Computed values

DFT (r2SCAN) run on amorphous indium gallium oxide with an atomic In:Ga ratio of 1:2, O atom (bonded to 3 Ga; to 1 In and 2 Ga without the defect; 2.36 Å from the defect) at an O vacancy (charge +2; the missing O was bonded to 1 In and 2 Ga; nearest metals Ga at 2.1 Å, Ga at 2.4 Å, Ga at 2.8 Å, In at 3.2 Å and Ga at 3.4 Å) (remark: such values missed their lab check; a learned potential made the glass; includes a lasting rearrangement of the glass) finished: ¹⁷O C_Q = 6.48 MHz, electric-field-gradient (EFG) asymmetry η = 0.47
HSE06 on r²SCAN geometries run on amorphous Ga-Zn oxide (Ga:Zn = 2:1), O atom (bonded to 3 Ga; to 4 Ga without the defect; 3.99 Å from the defect) at an O vacancy holding one H (charge -1; as H on metal; the missing O was bonded to 2 Ga and 1 Zn; nearest metals Ga at 1.7 Å, Zn at 2.0 Å, Ga at 2.5 Å, Zn at 3.0 Å and Ga at 3.1 Å) (remark: such values missed their lab check; a learned potential made the glass; metals trap two of the electrons) finished: ¹⁷O C_Q = 5.00 MHz
HSE06 on r²SCAN geometries run on amorphous In-Ga-Zn oxide (In:Ga:Zn = 2:3:1), O atom (bonded to 1 In and 3 Ga at 1.89 to 2.47 Å), defect-free, quenched sample 3 (remark: such values missed their lab check; a learned potential made the glass) finished: ¹⁷O C_Q = -2.47 MHz
LAK on r²SCAN geometries run on amorphous phase of In-Ga-Zn-O with 1:4:1 cation stoichiometry, O atom (bonded to 1 In and 2 Ga; 3.03 Å from the defect) at an O vacancy (charge 0; the missing O was bonded to 1 Ga and 2 Zn; nearest metals Zn at 1.5 Å, Ga at 1.7 Å, Zn at 1.9 Å, Ga at 3.2 Å and In at 3.6 Å) (remark: such values missed their lab check; a learned potential made the glass; includes a lasting rearrangement of the glass) finished: ¹⁷O C_Q = 4.79 MHz
HSE06 on r²SCAN geometries run on amorphous In-Ga-Zn oxide (In:Ga:Zn = 3:1:1), O atom (bonded to 4 In; 3.69 Å from the defect) at an O vacancy (charge +2; the missing O was bonded to 4 In; nearest metals In at 2.2 Å, In at 2.6 Å, In at 2.7 Å, In at 3.1 Å and In at 3.6 Å) (remark: such values missed their lab check; a learned potential made the glass) finished: ¹⁷O C_Q = -1.80 MHz
HSE06 on r²SCAN geometries run on amorphous In-Ga oxide (In:Ga = 2:1), O atom (bonded to 3 In and 1 Ga; 3.29 Å from the defect) at an O vacancy (charge +2; the missing O was bonded to 3 In and 1 Ga; nearest metals In at 2.4 Å, Ga at 2.5 Å, In at 2.5 Å, In at 2.6 Å and Ga at 3.3 Å) (remark: such values missed their lab check; a learned potential made the glass; includes a lasting rearrangement of the glass) finished: ¹⁷O C_Q = 3.66 MHz
HSE06 on r²SCAN geometries run on amorphous indium zinc oxide with an atomic In:Zn ratio of 1:3, O atom (bonded to 1 In and 3 Zn at 1.95 to 2.08 Å) (the lower in coupling of 2 such), melt-quench model no. 5, without defects (remark: such values missed their lab check; a learned potential made the glass) finished: ¹⁷O C_Q = 1.77 MHz
LAK on r²SCAN geometries run on amorphous In-Zn oxide (In:Zn = 1:1), O atom (bonded to 3 In and 1 Zn; 3.60 Å from the defect) at an O vacancy (charge 0; the missing O was bonded to 3 In; nearest metals In at 2.0 Å, In at 2.3 Å, In at 2.6 Å, Zn at 3.2 Å and Zn at 3.3 Å) (remark: such values missed their lab check; a learned potential made the glass; it may ionize in a larger cell) finished: ¹⁷O C_Q = 2.69 MHz
LAK on r²SCAN geometries run on amorphous phase of In-Ga-Zn-O with 5:1:3 cation stoichiometry, O atom (bonded to 2 In and 2 Zn; 2.95 Å from the defect) at interstitial H (charge -1; as H on metal; nearest metals In at 1.8 Å, In at 1.9 Å, Zn at 2.7 Å, Zn at 3.4 Å and In at 3.4 Å) (remark: such values missed their lab check; a learned potential made the glass; usually not the lowest form at this charge; includes a lasting rearrangement of the glass; the sign means little, as η is near 1) finished: ¹⁷O C_Q = -1.68 MHz
DFT (r2SCAN) run on amorphous indium zinc oxide with an atomic In:Zn ratio of 5:1, O atom (bonded to 3 In and 1 Zn; 3.97 Å from the defect) at an O vacancy holding one H (charge +1; as H on metal; the missing O was bonded to 4 In; nearest metals In at 2.0 Å, In at 2.3 Å, In at 2.5 Å, In at 2.9 Å and Zn at 3.4 Å) (remark: such values missed their lab check; a learned potential made the glass) finished: ¹⁷O C_Q = 1.77 MHz, electric-field-gradient (EFG) asymmetry η = 0.78
HSE06 on r²SCAN geometries run on amorphous Ga-Zn oxide (Ga:Zn = 1:1), O atom (bonded to 2 Ga and 1 Zn at 1.80 to 1.95 Å), defect-free, quenched sample 6 (remark: such values missed their lab check; a learned potential made the glass) finished: ¹⁷O C_Q = 5.23 MHz
HSE06 on r²SCAN geometries run on amorphous indium gallium oxide with an atomic In:Ga ratio of 1:1, O atom (bonded to 3 In and 1 Ga at 1.97 to 2.40 Å), melt-quench model no. 8, without defects (remark: such values missed their lab check; a learned potential made the glass) finished: ¹⁷O C_Q = 4.52 MHz
LAK on r²SCAN geometries run on amorphous gallium zinc oxide with an atomic Ga:Zn ratio of 1:5, O atom (bonded to 1 Ga and 2 Zn; 3.57 Å from the defect) at interstitial H (charge -1; as H on metal; nearest metals Zn at 1.7 Å, Zn at 2.0 Å, Zn at 2.4 Å, Zn at 2.5 Å and Zn at 2.9 Å) (remark: such values missed their lab check; a learned potential made the glass; usually not the lowest form at this charge; the sign means little, as η is near 1) finished: ¹⁷O C_Q = 3.91 MHz
HSE06 on r²SCAN geometries run on amorphous indium zinc oxide with an atomic In:Zn ratio of 1:5, O atom (bonded to 2 In and 2 Zn; 3.29 Å from the defect) at an O vacancy (charge 0; the missing O was bonded to 4 Zn; nearest metals Zn at 1.6 Å, Zn at 1.7 Å, Zn at 1.8 Å, Zn at 2.0 Å and Zn at 3.4 Å) (remark: such values missed their lab check; a learned potential made the glass) finished: ¹⁷O C_Q = 3.00 MHz
LAK on r²SCAN geometries run on amorphous In-Ga-Zn oxide (In:Ga:Zn = 3:2:1), O atom (bonded to 3 In and 1 Ga; 3.59 Å from the defect) at interstitial H (charge -1; as H on metal; nearest metals In at 1.8 Å, Ga at 2.4 Å, Ga at 2.9 Å, In at 2.9 Å and Zn at 3.0 Å) (remark: such values missed their lab check; a learned potential made the glass; usually not the lowest form at this charge) finished: ¹⁷O C_Q = 2.41 MHz
HSE06 on r²SCAN geometries run on amorphous indium zinc oxide with an atomic In:Zn ratio of 1:2, O atom (bonded to 2 In and 2 Zn at 1.89 to 2.13 Å), melt-quench model no. 7, without defects (remark: such values missed their lab check; a learned potential made the glass) finished: ¹⁷O C_Q = 2.51 MHz